Calculated properties

[optB88-vdW] vanadium selenide (VSe2), 2D form, +0.5% uniaxial strain along the shortest lattice vector (remark: not the ground state): electron work function = 5.22 eV
[PBE+SOC] GeSb2S4, 2D form (remark: doubtful): electron work function = 5.88 eV
[RPBE] C, sheet (remark: doubtful): electron work function = 4.17 eV
[DFT-LDA] WTaSTe3, 2D form (remark: doubtful): electron work function = 5.02 eV
[r2SCAN+rVV10] ordered NbMoS2.5Se1.5, 2D form, ε_biax = +2% in plane: electron work function = 6.02 eV
[DFT (PBEsol)] GeGaSbTe4, 2D form (remark: doubtful): electron work function = 4.99 eV
[DFT-LDA] vanadium tin platinum sulfide (VSn2PtS8), 2D form, ε_biax = +1.6% in plane: electron work function = 6.12 eV
[DFT-LDA] NbWS2Se2, 2D form, ε_biax = +1.5% in plane: electron work function = 5.95 eV
[DFT (PBE)] niobium molybdenum selenide (NbMoSe4), 2D form, ε_biax = -0.8% in plane: electron work function = 5.44 eV
[DFT-LDA] vanadium sulfide (VS2), 2D form, uniaxial ΔL/L_0 = +3% along the in-plane direction orthogonal to a shortest lattice vector: electron work function = 5.68 eV
[DFT (PBEsol)] tungsten selenide (WSe2), 2D form, in the PtSe2 lattice: electron work function = 4.94 eV
[DFT (PBE)] titanium tin sulfide (TiSnS4), 2D form: electron work function = 6.23 eV
[DFT (PBE)] WZrS3Se, 2D form (remark: doubtful): electron work function = 5.87 eV
[DFT (PBE)] ordered TiS0.5SeTe0.5, 2D form (remark: doubtful): electron work function = 5.23 eV
[DFT (PBE)] CuClBr, 2D form, in the NiClBr lattice (remark: doubtful): electron work function = 6.00 eV
[DFT (PBE)] HfSnSe2S2, 2D form (remark: doubtful): electron work function = 6.05 eV
[DFT (PBEsol)] NiO, sheet: electron work function = 4.97 eV
[DFT (PBEsol)] NbPtS2Se2, 2D form: electron work function = 5.01 eV
[rSCAN] MoReS4, sheet: electron work function = 4.68 eV
[DFT (r2SCAN)] In2STe2, 2D form (remark: doubtful): electron work function = 5.85 eV
[DFT (PBE)] TiZrPTe2, sheet: electron work function = 4.99 eV
[WC] titanium vanadium oxide (TiVO4), 2D form, uniaxial strain of +1.5% in the sheet plane, transverse to the shortest primitive vector, no Poisson relaxation: electron work function = 6.25 eV
[DFT-LDA] tungsten rhenium sulfide (WReS4), 2D form, ε_biax = +2% in plane: electron work function = 4.52 eV
[DFT (r2SCAN)] ordered TiSnS0.5Se3.5, 2D form: electron work function = 5.87 eV